First-principles data

With LDA on r²SCAN+rVV10 geometries, we obtain for a freestanding HfO2 membrane with (101) faces and 6 cation layers, derived from the tetragonal P42/nmc polymorph (orientation given for a 3.6 × 3.6 × 5.2 Å bulk cell, uncapped, neodymium doping in the outermost cation plane, 2 Nd in place of Hf with 1 oxygen vacancy per 45 Å² cell) (remark: the same calculation in r2SCAN+rVV10 missed its lab check; the doped film is only metastable; includes the doped film's leaving its phase with the dopants in the middle) a segregation energy from the film's middle (negative if favorable) of -0.546 eV per Nd.